DFT results

Within HSE06, a neutral Ni monovacancy (site 2 of 3) in orthorhombic PtNi5Al6 (#65) (36-atom cell, from the pure elements) (remark: doubtful: it includes the strain energy of another functional's geometry) is found to have a defect formation energy of 1.17 eV.
The neutral C interstitial in trigonal ScPtZn (#157) (27-atom cell, from the pure elements) was studied in rMS-RPBEl (remark: doubtful: it includes the strain energy of another functional's geometry), where its defect formation energy equals 1.82 eV.
Within MACE-MPA-0 (machine-learned potential), a neutral Cu vacancy in MgPdCuO4 (Imma) (28-atom cell, from the pure elements) is found to have a defect formation energy of 1.66 eV.
A neutral P monovacancy (site 3 of 3) in monoclinic La6P5S (#12) (36-atom cell, from the pure elements) was studied in PBEsol (remark: doubtful), where its defect formation energy equals 3.35 eV.
A neutral In-on-Tl antisite defect in monoclinic K2TlInO4 (#10) (32-atom cell, from the pure elements) was studied in MACE-MPA-0 (machine-learned potential), where its defect formation energy equals -2.17 eV.
Within PBEsol, a neutral Mo monovacancy (site 2 of 3) in trigonal Ta2Mo3CrC6 (#156) (48-atom cell, from the pure elements) is found to have a defect formation energy of 6.13 eV.
A neutral Na monovacancy in monoclinic Na2Ga2SSe3 (#5) (48-atom cell, from the pure elements) was studied in PBEsol+D3 (remark: doubtful: it includes the strain energy of another functional's geometry), where its defect formation energy equals 3.32 eV.
Within PBEsol, a neutral O monovacancy in tetragonal CdO (#87) (24-atom cell, Cd-rich) is found to have a defect formation energy of 0.53 eV.